Calculated properties

1. Sc2Pt3Si2 (space group Pbam): r²SCAN B0 179 GPa
2. orthorhombic MoCoB (space group Pnma): r²SCAN B0 329 GPa
3. tetragonal Li9Ca2AlNF13 (space group I4mm): r²SCAN B0 87 GPa
4. trigonal Cd5MnO4(OH)7F2 (space group P3m1): r2SCAN+rVV10 B0 50 GPa
5. orthorhombic MnCuAl (space group Imma): r²SCAN B0 110 GPa
6. tetragonal FeNi2Pt2 (space group P4/m): r²SCAN B0 221 GPa
7. orthorhombic Sr2LaCo3O8 (space group Pbcm): r2SCAN+U B0 140 GPa
8. hexagonal Ni4Sb3Te2 (space group P-6m2): r²SCAN B0 49 GPa
9. FeSi-type RuSi: r²SCAN B0 222 GPa
10. monoclinic InV5O12 (space group C2/c): r2SCAN+U B0 96 GPa
11. triclinic PO (space group P-1): r2SCAN+rVV10 B0 31 GPa
12. monoclinic YSn2S3Cl (space group Cm): r2SCAN+rVV10 B0 35 GPa
13. cubic PtSO4 (space group Im-3m): r²SCAN B0 41 GPa
14. tetragonal Rh3Sn (space group I4/mmm): r²SCAN B0 225 GPa
15. orthorhombic CoB (space group Pnma): r²SCAN B0 327 GPa
16. Fe3Ge (space group Pm-3m): r²SCAN B0 167 GPa
17. orthorhombic YCoC (space group Cmcm): r²SCAN B0 118 GPa
18. Cr2S3 (space group R-3c): r²SCAN B0 106 GPa
19. MgAl2B28 (space group P1): r²SCAN B0 196 GPa
20. rhombohedral Co5AsO8 (space group R-3m): r2SCAN+U B0 174 GPa
21. Y4N2Se2S (space group C2/m): r²SCAN B0 77 GPa
22. trigonal MoCuGeP3 (space group P3m1): r2SCAN+rVV10 B0 117 GPa
23. tetragonal ordered Cd0.5Zn0.5Se (space group I-42d): r²SCAN B0 58 GPa
24. K4Mg2OsNbO6F6 (space group I4/mmm): r2SCAN+rVV10 B0 121 GPa
25. orthorhombic Zn2TcO4 (space group C222_1): r²SCAN B0 160 GPa
26. monoclinic Na2FeOsO6 (space group P2_1/c): r2SCAN+U B0 129 GPa
27. tetragonal Be4As2S (space group I-4m2): r2SCAN+rVV10 B0 90 GPa
28. orthorhombic K2CoO3 (space group Cmcm): r²SCAN B0 62 GPa
29. triclinic Sr3CaMn2W2O12 (space group P1): r2SCAN+U B0 140 GPa
30. rhombohedral TiVO3 (space group R-3): r2SCAN+U B0 190 GPa
31. cubic In3MoO6 (space group Ia-3): r²SCAN B0 179 GPa
32. Mn3CrO6 (space group Ia-3): r²SCAN B0 195 GPa